## Sb₂STe₂ (#10), 2D form, 3L
rev-vdW-DF2 results
electron affinity: 4.9 eV